Computed values

| compound | space group | theory | overall uniaxial spin fraction at the conduction band minimum in HSE06 [%] | E_g^dir − E_g (HSE06+SOC) [eV] | HSE06 VBM valley splitting [meV] |
|---|---|---|---|---|---|
| SrBiO2I | I4mm | HSE06 with spin-orbit coupling | 50 | 0.07 | 0.000 |
| Ca2CdBiAs | Cmc2_1 | HSE06 with spin-orbit coupling | 85 | 0.01 | 0.000 |
| Ba2HgTeF4 | P3m1 | HSE06 with spin-orbit coupling | 50 | 0.00 | 0.000 |